Computed values

Task: estimate the DFT (PBEsol) result for Cd2Zn2TeS3 (space group Cm).
Answer: V/N 24.0 Å³ per atom